* CH₂C(C)CH(ads) → CH₂CC(ads) + CH(ads) on Ru(0001): r2SCAN+rVV10//rev-vdW-DF2 (remark: the same calculation in rev-vdW-DF2 missed its lab check) activation energy from the adsorbed reactant 0.85 eV
* H-transfer step from adsorbed MoH(CO)₂ to the Mo(110) surface, MoH(CO)₂* → Mo(CO)₂* + H*: rev-vdW-DF2 (remark: this method missed its lab check) activation energy from the adsorbed reactant 0.23 eV